First-principles data

PBE+D4 gives a (11-20)-oriented surface of calcium aluminum silicide (CaAl<sub>2</sub>Si<sub>2</sub>) (space group P-3m1) (4.1 Å film) an EA of 3.66 eV.
HSE06 predicts that the (100) surface of Sn2SeTe (space group C2/m) (7.1 Å film) (remark: doubtful: the step to a band edge, which was taken from another method's bands, may not hold here) has an electron work function of 4.29 eV.